First-principles data

Within HSE06, BiFeCu [P4/nmm] (-0.8% uniaxial strain along [001]) is found to have a net moment of 0.92 μB per atom.

Within PBEsol+SOC, FeTi2Si2 [P4/mbm] is found to have a net moment of 0.17 μB per atom.

Within r2SCAN, IrAl2BiO8 [Cmmm] is found to have a net moment of 0.16 μB per atom.

Ni₆PtFe₅ [Immm] was studied in PBEsol, where its net moment equals 1.45 μB per atom.